| compound | system | method | remark | result |
|---|---|---|---|---|
| (001)-oriented monoclinic HfO2 with an aminated surface of 3.8 NH2 bridges and 3.8 OH bridges per nm² | reaction N-H* + Hf(NMe2)4 → N-Hf(NMe2)3* + HNMe2 (Hf(NMe2)4 = tetrakis(dimethylamido)hafnium), 1.06 nm² cell | rev-vdW-DF2//r2SCAN+rVV10 | r2SCAN+rVV10 missed its lab check on barriers; the slab has a lower form | transition-state energy (relative to the separated reactants) -0.41 eV |
| bare tungsten(110) | reaction [C11H26NSi]* + Hf(NMe2)4 → NMe2* + [C11H26NSi]Hf(NMe2)3* (Hf(NMe2)4 = tetrakis(dimethylamido)hafnium) at a full inhibitor layer of (dimethylamino)dimethyl(octyl)silane (bound by SiMe2(nOct)(NMe2) → SiC11H26N* + CH3*; 1.3 per nm²), 1.48 nm² cell | r2SCAN+rVV10 | not checked against measurements; from a constrained structure, not a true saddle | transition-state energy (relative to the separated reactants) 1.91 eV; activation barrier (from the adsorbed state) 2.67 eV |